Calculated properties

Ag3 Ba1 Ga1 (I4mm) was studied in PET-OMAD-S (machine-learned potential), where its B0 equals 56 GPa.